First-principles data

At the r2SCAN+rVV10 level, triclinic ScInSn$_{2}$Cl$_{8}$ (P-1, No. 2) shows an enthalpy of formation of -1.6 eV/atom.
According to DFT (r2SCAN), orthorhombic Ti$_{5}$NbZn$_{6}$ (Immm, No. 71) has an enthalpy of formation of -0.2 eV/atom.